Zr6Zn23Si (Fm-3m) by DFT-r2SCAN → density 7.47 g/cm³, energy above competing phases -27 meV/atom, cohesive energy 2.76 eV/atom, states at Fermi level 0.24 per eV per atom
Hf12Al4C9 (C2/m, monoclinic) by DFT-r2SCAN → density 11.05 g/cm³, cohesive energy 7.30 eV/atom, states at Fermi level 0.171 per eV per atom
SrRh (I4_1/amd, tetragonal) by DFT-r2SCAN → density 5.80 g/cm³, energy above competing phases 7 meV/atom, cohesive energy 3.84 eV/atom, states at Fermi level 0.53 per eV per atom
Cu24AsSe9S2 (P1, triclinic) by DFT-r2SCAN → density 6.67 g/cm³, energy above competing phases 38 meV/atom, cohesive energy 3.59 eV/atom, states at Fermi level 0.17 per eV per atom
Mg3Al2Si3N8 (P2_1, monoclinic) by r2SCAN+rVV10 → density 3.19 g/cm³, energy above competing phases 69 meV/atom, cohesive energy 5.53 eV/atom
LiV6O7 (C2/m) by DFT-r2SCAN → density 5.32 g/cm³, energy above competing phases 29 meV/atom, cohesive energy 5.87 eV/atom, states at Fermi level 0.37 per eV per atom
IrCu2Zn (P21/m), no spin by DFT-r2SCAN → density 12.70 g/cm³, cohesive energy 4.15 eV/atom, states at Fermi level 0.312 per eV per atom
Fe10Ga4Te3 (P6_3/m, hexagonal) by DFT-r2SCAN → density 7.63 g/cm³, energy above competing phases 138 meV/atom, cohesive energy 3.86 eV/atom, states at Fermi level 0.40 per eV per atom